Calculated properties

1. isolated Ta atom on defective free-standing ML 1H-TaS2 (one V_S, upper S sublayer): rev-vdW-DF2 (remark: not checked against measurements) energy barrier for penetration through the sheet from above, measured from the landing site 2.04 eV, bottom-to-top penetration barrier (Eb) from the as-landed adsorbed state 1.72 eV
2. hydroxyl-terminated α-Al2O3(0001), 15.3 bridging OH per nm², reaction O-SiMe3* + H2O → O-H* + SiMe3(OH) (inhibitor's displacement; following O-H* + SiMe3(NMe2) → O-SiMe3* + HNMe2; the grafted Si is bonded to one O of the surface), 1.37 nm² cell: HSE06-D3(BJ)//r2SCAN+rVV10 (remark: not checked against measurements) adsorption energy before reaction (negative if bound) -0.63 eV, ΔE_rxn from the separated reactants to the separated products, at the most favourable site found 0.22 eV
3. diamond cubic silicon in Fd-3m, Zn_Si, net spin 2 μB at charge 0 and 1 μB at charge -1: HSE06 (remark: the spin is unsure) offset ΔQ of the potential energy curve minima for charge states 0 and -1 1.55 amu^½ Å, ΔR_max between charge states 0 and -1 0.11 angstrom
4. Cu in Fm-3m, cleavage through a sheet of Pt on Cu sites in the (111) plane, 4.52 Pt per nm² or 1 per 4 primitive cells of the plane, neutral cell, cut between atomic planes 2.06 Å apart: PBEsol on rescaled r2SCAN geometries (remark: the same calculation in r2SCAN missed its lab check) segregation energy per Pt atom from the bulk to the relaxed fracture surface (negative for an embrittler) -0.06 eV, change in relaxed work of separation ΔW_sep/W_sep,0 relative to the pure crystal -1.4 %
5. gas-phase reaction CH3C(CH3)NH → CH3CNH + CH3: PBE0-D3(BJ) molar reaction enthalpy at 298 K 362.9 kJ mol⁻¹, molar reaction entropy at 298 K, 1 bar 167 J/(mol K)
6. beta-ZrF4 (100), reaction Zr* + CO(g) → Zr(CO)* at a top Zr atom (originally bonded to 6 F), 1.54 nm² cell: r2SCAN+rVV10 (remark: not checked against measurements) ligand uptake energy (negative = exothermic) -0.49 eV
7. gas-phase ion-pair formation e⁻ + Pt(CO)2(SMe2) → Pt(CO)2⁻ + Me2S⁺ + e⁻: PBE0-D3(BJ)//ωB97X-D3(BJ) (remark: not checked against measurements) reaction threshold energy from thermochemistry at 0 K 8.22 eV
8. the gas-phase ligand exchange Sc(MeCp)3 + AlH3 → ScH(MeCp)2 + AlH2(MeCp): r2SCAN-D4//ωB97X-D3(BJ) (remark: not checked against measurements) ΔH of reaction at 298 K 21.2 kJ mol⁻¹
9. cubic silicon carbide in F-43m, γ-line for a rigid shift of 1/2[1-10] on the (111) plane, in the shuffle set: r²SCAN (remark: not checked against measurements) unstable stacking energy, atoms relaxed only perpendicular to the fault plane 4159 mJ/m², normalised shear displacement at the peak of the γ-line, out-of-plane relaxation only 0.5, ideal shear strength (atoms relaxed only normal to the slip plane) 44.07 GPa
10. the reaction Ru(cyclo[CCHCHCHCHCH])* → Ru* + cyclo[CCHCHCHCHCH]* on Ru/Si-terminated CsCl-type RuSi(110): rev-vdW-DF2 (remark: this method puts whole depositions too far uphill) ΔE of reaction with adsorbates at infinite separation 0.67 eV
11. interstitial H in the near-interface region of a pseudomorphic Al0.25Ga0.75N/GaN(0001) heterostructure, 2.5 Å into the Al0.25Ga0.75N from interface 1, the Ga face, (0001), of GaN against Al0.25Ga0.75N, bonded to 1 N at charge +1, bonded to 3 Ga at charge -1: HSE06 (remark: one site in one model; one charge is only metastable; this method missed its lab check) ε(+1/0) − E_VBM, GaN 3.57 eV, conduction band minimum of GaN minus the (+1/0) charge transition level -0.36 eV, ε(+1/0) − E_VBM, Al0.25Ga0.75N 3.77 eV, conduction band minimum of Al0.25Ga0.75N minus the (+1/0) charge transition level -0.05 eV
12. clean ruthenium (0001) surface, reaction HBpin → B(pin)* + H* (HBpin = pinacolborane), 1.01 nm² cell, gas at 10 Pa: transition-state theory on optB88-vdW//r2SCAN+rVV10 (remark: r2SCAN+rVV10 missed its lab check on sticking probabilities; a higher saddle may lie on the way) log10 of the rate constant of the reverse reaction in s⁻¹ at 250 °C 11.9, lg of the reactive collision probability at the surface at 250 °C 0.0
13. perovskite-type SrZrO3, (110) film at -2% biaxial strain, space group Pnma, pseudocubic axes a ≤ b, single domain at 0 K and fixed strain: LDA (remark: not checked against measurements) cross-plane relative permittivity εr from the D–E chord between ±1 MV/cm 31.8, P_ind normal to the film (E = 1 MV/cm) 2.72 μC/cm2, dielectric energy storage density under a field of 1 MV/cm perpendicular to the film 1.37 J/cm³
14. amorphous SiO2 with 4.1 OH per nm², reaction O-H* + CoCp2 → O-Co(C5H5)* + CpH (CoCp2 = bis(cyclopentadienyl)cobalt) at a full inhibitor layer of bis(dimethylamino)dimethylsilane (bound by SiMe2(NMe2)2 + H* → SiC4H12N* + C2H7N; 2.1 per nm²), 1.45 nm² cell, gas at 10 Pa: transition-state theory on optB88-vdW//r2SCAN+rVV10 (remark: not checked against measurements; one patch of a glass that a learned potential made; the slab has a lower form; with estimated vibrations) Arrhenius activation energy of the surface reaction starting from the adsorbed state at 250 °C 2.49 eV, base-10 logarithm of the unimolecular rate constant from the adsorbed state in s⁻¹ at 250 °C -12.7, log10 of the rate constant of the reverse reaction in s⁻¹ at 250 °C 0.0, Ea for desorption of the gaseous product (Arrhenius, 250 °C) 0.69 eV, log10 of the desorption rate constant of the gaseous product in s⁻¹ at 250 °C 12.1, lg of the reactive collision probability at the surface at 250 °C -20.6
15. β-Si3N4(0001) surface terminated with 6.0 NH2 and 6.0 NH per nm², band of the bend of NH bonded to two Si (2 modes per cell) at the reacting site after the step N-H* + SiH3(NiPr2) → N-SiH3* + HNiPr2, 1.5 nm² cell: r2SCAN+rVV10 (remark: such values missed their lab check in r2SCAN+rVV10; the product may have lower forms) intensity-weighted mean harmonic frequency 1194 cm⁻¹, harmonic band position after H → D exchange 1039 cm⁻¹
16. reaction ScCp2Cl* + H* → ScCpCl* + CpH* on Sc/Si-terminated ScSi(010) (axes c < a < b): harmonic transition-state theory on optB88-vdW//rev-vdW-DF2 (remark: the same calculation in rev-vdW-DF2 missed its lab check on barriers; the saddle is only one stage's, and another may be higher; DFT didn't follow the whole path) log10 of the forward rate coefficient in s⁻¹ per surface site at 200 °C, for unit coverages of the reactants -1.2, log10 of the forward rate coefficient in s⁻¹ per surface site at 300 °C, for unit coverages of the reactants 1.3, log10 of the forward rate coefficient in s⁻¹ per surface site at 400 °C, for unit coverages of the reactants 3.1
17. bare W(110), reaction Hhfac → C5HF6O2* + H* (by C-H scission; Hhfac = hexafluoroacetylacetone (enol)), 1.13 nm² cell, gas at 10 Pa: transition-state theory on r2SCAN+rVV10 (remark: this method missed its lab check on sticking probabilities; with estimated vibrations) log₁₀ of the Arrhenius prefactor for the surface reaction starting from the adsorbed state, in s⁻¹, at 250 °C 13.8, base-10 logarithm of the unimolecular rate constant from the adsorbed state in s⁻¹ at 250 °C 3.3
18. gaseous MnI(CO)5, name: pentacarbonyliodomanganese: ωB97M-V//ωB97X-D3(BJ) (remark: not checked against measurements; the double hybrid and the other functionals disagree; probably a little low, as the bonds to iodine come out too short) EA_v 0.43 eV
19. α-gallium nitride, B_N: G₀W₀@r2SCAN + r2SCAN relaxation energies (remark: the host's gap may be too narrow; not converged with the cell's size; not checked against measurements) charge-state transition level (-/2-) referenced to the VBM 2.56 eV
20. interstitial H near the interfaces of the Si(110)/SiO2/HfO2 stack, 2.7 Å into the amorphous SiO2 from interface 3, the second interface of SiO2 with HfO2, bonded to 1 O at charge +1, bonded to 2 Hf at charge -1, Fermi level at the VBM of Si, against H2 molecules: HSE06 (remark: one site in one model; its depth differs with its charge; not checked against measurements) E_f (q = +1) -1.16 eV, E_f (q = -1) 0.78 eV
21. initially bare bixbyite In2O3(111) surface at an adsorbed HBr coverage of 3.4 nm⁻², removal of one surface atom as H2O(g), 1.78 nm² cell: HSE06//r2SCAN+rVV10 (remark: not checked against measurements; an upper bound) energy cost of removal at the easiest site found, with any ligands abstracted from the surface 0.57 eV
22. amorphous GaZnO_x (Ga/Zn = 5/1), Ga atom (bonded to 4 O at 1.83 to 1.90 Å), defect-free, quenched sample 1: LAK on r2SCAN geometries (remark: such values missed their lab check; a learned potential made the glass) NQCC C_Q for Ga-71 17.3 MHz
23. MFM capacitor at V = 0 (film: Pca21 ZrO2 (001), both electrodes: ZrN (111) with Zr termination), 8 cation planes thick, rock-salt ZrN strained to fit the film, abrupt single-domain model, polarization counted from cubic fluorite: r2SCAN+rVV10 (remark: not checked against measurements) mean cation–anion relative polar displacement along the plane normal in the bulk 0.29 angstrom
24. cubic carbon in Fd-3m, (V_C–Ge_C) defect complex, in its lowest form at each charge: r²SCAN relaxation volume of the defect with charge -1, electron chemical potential at the VBM 5.4 Å^3, relaxation volume for q = -1, EF at the CBM 4.6 Å^3, lowest (most negative or least positive) strain derivative of the formation energy among defect orientations, (001) biaxial tension, charge state -1, Fermi level at the valence band maximum -308 meV/%, largest (most positive) strain derivative of the formation energy among defect orientations, (001) biaxial tension, charge state -1, Fermi level at the valence band maximum -255 meV/%, strain sensitivity of the defect formation energy under [110] uniaxial tensile stress, signed minimum over orientations (q = -1, Fermi level at VBM) -324 meV/%, maximum strain derivative of the defect formation energy over orientations, uniaxial tension along [110], charge state -1, Fermi level at the VBM 21 meV/%